First-principles data

Crystal; Symmetry; System; Method; Remark; Result
gas-phase dissociative electron attachment e⁻ + Zn(NMe2) → Zn + NMe2⁻; -; -; CCSD(T)//ωB97X-D3(BJ); not checked against measurements; thermochemical reaction threshold ΔE(0 K) 0.01 eV
gaseous Co(CO); -; name: carbonylcobalt; binary-encounter-Bethe (BEB) theory on Hartree-Fock orbitals with an ωB97M-V threshold; "not checked against measurements; Hartree-Fock's electronic state may differ from DFT's; spin-contaminated"; "⟨σ_ion v⟩ for Maxwellian electrons at kT_e = 2 eV 8.5e-16 m³/s; ⟨σ_ion v⟩ for Maxwellian electrons at kT_e = 3 eV 3.7e-15 m³/s; ⟨σ_ion v⟩ for Maxwellian electrons at kT_e = 5 eV 1.4e-14 m³/s; ⟨σ_ion v⟩ for Maxwellian electrons at kT_e = 10 eV 5e-14 m³/s"
Zr; P63/mmc; I2 stacking fault on (0001), under 3% tensile strain along the plane's normal, counting the work against that constant stress; r²SCAN; not checked against measurements; planar fault energy 264 mJ/m²
HF-induced splitting of Si(CH3)(OH)2-NHSiH3 (SiCN model cluster) at its Si–N bond with H3O⁺ as co-reactant under aqueous conditions; -; 1 M pre-complexed etchant, +3 explicit H2O, associative route; ωB97M-V/C-PCM//B3LYP-D4; this method missed its lab check; "complexation free energy at 25 °C (reactant complex minus separated reactants) 4.9 kJ/mol; G(TS1) − ΣG(isolated reactants) at 25 °C (Si–F bond formation and 2 H transfers) 15.7 kJ/mol; ΔG for forming the first intermediate, an adduct, from the separate reactants at 25 °C -9.3 kJ/mol; Gibbs energy ΔG of the 2nd intermediate (addition complex) relative to the infinitely separated reactants at 25 °C -12.8 kJ/mol; G(product complex) − G(separated reactants) at 25 °C -83.1 kJ/mol"
B occupying Si sites at the (211) twin boundary of C11b MoSi2; -; substitutional at a Si site 2.5 Å from the GB plane, one solute per 0.85 nm²; r²SCAN; not checked against measurements; segregation energy E_seg (zero: solute substituting in bulk MoSi2, negative: bound) -0.04 eV
dangling bond on an N atom bonded to two Si, near the Si2N2O–Si(001) interface; -; distance from interface 2 into the amorphous Si2N2O: 3.2 Å; HISS; "one site in one model; shallow levels aren't counted"; "ground-state charge state in the p-type limit (EF at the Si VBM) 0.00 e; stable charge q with the Fermi energy at the bottom of the Si conduction band -1 e"
bare Cu(111); -; "reaction C4H4N* + H2 → pyrrole + H* at a full inhibitor layer of pyrrole (bound by pyrrole → C4H4N* + ½ H2; 4.0 per nm²), 1.48 nm² cell"; r2SCAN+rVV10; -; "H–N separation at the saddle point for the bond that forms 1.43 angstrom; H-H separation in the transition state, bond broken in the reaction 0.93 angstrom; C-Cu interatomic distance at the TS geometry (shorter of two bonds broken in the reaction) 2.54 angstrom; longer of the two scissile C–Cu bond lengths in the TS geometry 2.68 angstrom; dTS(N–Cu) of the bond cleaved in the reaction 3.09 angstrom; lower bound on the saddle-point imaginary frequency 943 1/cm"
gaseous PdO(OH)⁺; -; triplet, cation of: hydroxooxopalladium; ωB97M-V//ωB97X-D3(BJ); "the singlet is spin-contaminated, so the true gap may differ much; spin-contaminated"; singlet energy relative to the triplet (without ZPE) 0.24 eV
one In atom on free-standing monolayer h-BN with a single B vacancy; -; where it lands; r2SCAN+rVV10; this method missed its lab check; out-of-plane distance from the center plane of the sheet 1.23 angstrom
reaction of Br2 with GaCl2(PH2)(H2O) in water to give PH2Br and GaBrCl2(H2O); -; undissociated species, c = 1 mol/L, pure H2O as implicit solvent only; PBE0-D3(BJ)/SMD//B3LYP-D4; checked against only a few measurements; free energy of reaction ΔGr (T = 25 °C) -184.3 kJ/mol
ZrH2 + F⁺ + 2e⁻ channel in the electron ionization of gas-phase ZrH2F; -; -; ωB97M-V//ωB97X-D3(BJ); not checked against measurements; thermochemical reaction threshold ΔE(0 K) 24.36 eV
ScSi; Cmcm; interstitial Si; RPBE + defect scattering theory; not checked against measurements; orientationally averaged specific residual resistivity (dilute limit) 46.4 μΩ cm per at.%
reactant complex in the gas-phase reaction of NH3 with Si(O)(OSiH3)2 to give Si(OH)(NH2)(OSiH3)2; -; "singlet; second reactant: a molecular model of a silanone, which is an Si=O; surface modeled: silica"; PBE0-D3(BJ)//ωB97X-D3(BJ); not checked against measurements; H − H(separated reactants) at 298 K -139.5 kJ/mol
Cu2O(100) with a bridging OH density of 5.6 nm⁻², as a model of the native oxide on Cu; -; "reaction O-H* + Ru(tmm)(CO)3 → O-Ru(CO)3(tmm·H)* (Ru(tmm)(CO)3 = tricarbonyl(trimethylenemethane)ruthenium) at a full inhibitor layer of acetylacetone (enol) (bound by Hacac + OH* → C5H7O2* + H2O; 2.8 per nm²), less one molecule per cell,, supercell area 1.43 nm², p_gas = 10 Pa"; transition-state theory on rev-vdW-DF2//r2SCAN+rVV10; "not checked against measurements; the product can fall back, so it assumes a further step that takes 1 s; with estimated vibrations"; "log10(r_net / s⁻¹) per site at 150 °C, competing reactions neglected -17.0; log10(r_net / s⁻¹) per site at 250 °C, competing reactions neglected -16.4; log10(r_net / s⁻¹) per site at 350 °C, competing reactions neglected -16.0"
H-covered AlN(0001)-(2×2) surface with N adatoms; -; "reaction In(CH3)3(g) + H* → In(CH3)2* + CH4(g) (exchange with a surface group; the molecule's C atom bonds to the surface group's H atom, and the rest of the molecule stays on the surface) at a surface N adatom, in-plane supercell area 1.00 nm²"; transition-state theory on RPBE//r2SCAN+rVV10; "not checked against measurements; a higher saddle may lie on the way"; "log10 of the rate in s⁻¹ per unoccupied site for gas-phase reactant at 1 Torr crossing the barrier at 1100 °C -4.7; log10 of the rate in s⁻¹ per unoccupied site for gas-phase reactant at 1 Torr crossing the barrier at 1350 °C -3.8; log10 of the rate in s⁻¹ per unoccupied site for gas-phase reactant at 1 Torr crossing the barrier at 1600 °C -3.1"
gaseous CrO2H2; -; name: dihydridodioxochromium; CCSD(T)//ωB97X-D3(BJ); not checked against measurements; "E(neutral) − E(anion) with both at the neutral equilibrium geometry 2.37 eV; AEA 3.04 eV"
insertion SiF4(g) + SiH2(g) → SiH2FSiF3(g); -; -; PBE0-D3(BJ)//ωB97X-D3(BJ); the same calculation in ωB97M-V missed its lab check on activation energies; activation enthalpy at 298 K relative to the separated reactants on the singlet surface -0.9 kJ/mol
gas-phase reaction WF6 → WF5 + F; -; -; ωB97M(2)//PBE0-D3(BJ); -; 298 K enthalpy of reaction 490.4 kJ/mol
ZrO2 in the polar orthorhombic Pca2_1 structure doped with Si at 3.12% of cation sites and containing uncompensated O vacancies at 3.12% of O sites; -; no applied stress, one SQS realization with cell contents Zr31SiO62; r2SCAN+rVV10; not checked against measurements; computed band gap (counting any defect levels) 1.25 eV
Si–Si bond cleavage by aqueous HF2⁻ at the (100)-like SiF2-Si edge site of the H-terminated Si10 cage cluster; -; 3 extra explicit H2O, [etchant] = 1 M, associative pathway; PBE0-D3(BJ)/SMD//B3LYP-D4; "this method missed its lab check; the change with temperature is unreliable; rough, as its top isn't a saddle"; per-bond log10 TST rate (rate in s⁻¹) for 1 M etchant at T = 80 °C 3.5
1,3-dimethylimidazol-2-ylidene adsorbed on amorphous Si3N4 with 4.3 NH2 and 4.3 NH per nm²; -; molecularly adsorbed at 0.86 per nm²; r2SCAN+rVV10; "one small patch, and a learned potential made the glass; the surface is metastable, as it has a lower form"; "surface preparation energy (distortion to the adsorption geometry) 0.16 eV; adsorbate contribution to the deformation energy 0.02 eV; interaction energy of the deformed adsorbate and surface -1.08 eV; nonlocal vdW term of the adsorption energy -0.42 eV"
gas-phase reaction HfCl3(OtBu) → HfCl3(OH) + Me2C=CH2; -; -; ωB97M-V//PBE0-D3(BJ); not checked against measurements; "molar enthalpy of reaction, Δ_rH_m, at 298 K 80.9 kJ/mol; G(products) − G(reactants) at 298 K and 1 bar 26 kJ/mol; G(products) − G(reactants) at 500 K and 1 bar -15 kJ/mol; G(products) − G(reactants) at 700 K and 1 bar -56 kJ/mol"
Ir(111) with one fcc-bound O atom per four top-layer Ir atoms (2×2 periodicity); -; N atom (bonded to 2 H and C, and to Ir of the surface) of intact adsorbed aniline, adsorbate coverage of 0.98 per nm²; r2SCAN ΔSCF on r2SCAN+rVV10 geometries; "not checked against measurements; a bond of the surface opens"; "core-level N 1s binding-energy shift (relative to N bonded to 2 H and C in gaseous aniline, after adding the adsorbate-free surface's work function) 0.74 eV; initial-state part of the N 1s shift (relative to N bonded to 2 H and C in gaseous aniline, after adding the adsorbate-free surface's work function) 3.73 eV; final-state (screening) part of the N 1s shift (relative to N bonded to 2 H and C in gaseous aniline, after adding the adsorbate-free surface's work function) -2.99 eV"
Hf in place of one Si atom in the top plane of the Si-terminated IrSi(011) surface; -; axes b < a < c; rev-vdW-DF2; -; "Hf height above the topmost atoms of the clean surface 0.51 angstrom; off-site displacement of Hf 0.53 angstrom; distance from the hafnium atom to its nearest iridium neighbor 2.60 angstrom; distance from the hafnium atom to its nearest silicon neighbor 2.87 angstrom; Bader net atomic charge Q(Hf) 1.42 e; max. host atom displacement 0.25 angstrom"